DFT results

SnCF8 in P-42m
functional: r2SCAN+rVV10
formation enthalpy: -2.25 eV per atom

A15 V₃Al
functional: r2SCAN+rVV10
volume per atom: 13.7 Å3/atom

Ni₂InAlO₅ in P1̄
functional: r2SCAN+U
calculated density: 5.89 g/cm3
formation energy with respect to competing phases: 44 meV per atom

NiTcO₃ in R3̄
functional: r2SCAN+U
bulk elastic modulus: 190 GPa

TiNb₂O₅ in P1̄
functional: r2SCAN+U
volume per atom: 12.4 Å3/atom

Fe₈Ga₃O₁₆ in Cmc2₁
functional: r2SCAN+U
calculated density: 5.26 g/cm3
formation energy with respect to competing phases: 57 meV per atom

LuScVFe3 in P63mc, (10-10) surface
functional: r2SCAN
surface energy σ: 1.73 J/m^2

MnB₄ in Pnnm
functional: r2SCAN
G: 263.3 GPa
Young modulus: 601 GPa

MnFeO₃ in Cc
functional: r2SCAN+U
G: 75 GPa
Young modulus: 199 GPa

Ru7C in P63/mmc
functional: r2SCAN
volume per atom: 12.6 Å3/atom

RuIrSe₄ in P2₁/m
functional: r2SCAN+rVV10
volume per atom: 19.1 Å3/atom

Cs₉MgI₁₁ in P6₃
functional: r2SCAN
calculated density: 3.53 g/cm3
formation energy with respect to competing phases: 66 meV per atom
cohesive energy (E_coh): 2.68 eV per atom

TiMo₂In in I4/mmm
functional: r2SCAN
calculated band-gap energy: 0.00 eV

Ga₃MoO₆ in Cm
functional: r2SCAN+U
calculated band-gap energy: 1.94 eV

Cu₂CoSbO₅ in Cmmm
functional: r2SCAN+U+rVV10
calculated density: 5.28 g/cm3
formation energy with respect to competing phases: 363 meV per atom
DOS(E_F): 0.19 per eV per atom

CuTi₃O₆ in Pmma, non-spin-polarized
functional: r2SCAN+U
volume per atom: 11.6 Å3/atom

YFe₃Si₂(202̄1) in P6/mmm
functional: r2SCAN
work function: 3.75 eV

Mn4Cu in I4/mmm
functional: r2SCAN
magnetization M: 0.00 μ_B/atom

aragonite-type LaBO₃
functional: DD-r2SCANH with spin-orbit coupling
calculated band-gap energy: 8.08 eV

VWN₃ in P3m1
functional: r2SCAN
volume per atom: 9.1 Å3/atom

AlPO4 in R3c
functional: r2SCAN
calculated density: 2.79 g/cm3
formation energy with respect to competing phases: 27 meV per atom
cohesive energy (E_coh): 5.89 eV per atom
measured: AlPO4 (berlinite, P3121): density = 2.64 g/cm³ (natural crystal)

ScGaO₂ in R3m
functional: r2SCAN
formation enthalpy: -2.48 eV per atom

Ti₁₅FeC₁₆ in Im3̄m, double counting: fixed, bands: pbesol, kelvin: 600
functional: PBEsol+DMFT at 600 K with a fixed double counting
share of the density of states projected onto magnetic ions at the poorer gap edge in dynamical mean-field theory (0 if there is no gap or a wide band sets it): 0.00 %

MgSn₃As₂Br₂ in R3m
functional: r2SCAN+rVV10
volume per atom: 28.1 Å3/atom